DFT results

Calculations on Mo1 Ru2 W3 (No. 38) with DFT-PBEsol (remark: doubtful: the average over energy may be far from the value at the Fermi level itself, and can even change the other way) yield an average DOS within approximately ±0.4 eV of the Fermi level of 0.826 states/eV per atom.